Computed values

formula, case, functional, remark, log10 of the ratio of the uptake rate on Ir(111) to that on SiO2 at 250 °C, log10 of the ratio of the uptake rate on Ir(111) to that on SiO2 at 400 °C, log10 of the ratio of the uptake rate on Ir(111) to that on SiO2 at 550 °C
clean Ir(111) surface versus an a-SiO2 surface with 4.1 OH groups per nm², "initial uptake of MoOCl4 with no inhibitor, precursor at 10 Pa", transition-state theory on r2SCAN+rVV10 (no better than guessing on published processes), "this method missed its lab check on sticking probabilities; first steps on ideal surfaces, not a film's selectivity; one patch of a glass that a learned potential made; the slab has a lower form; this approach missed its lab check on selectivity; uptake on Ir(111) may be too high", 1.2, 1.8, 2.3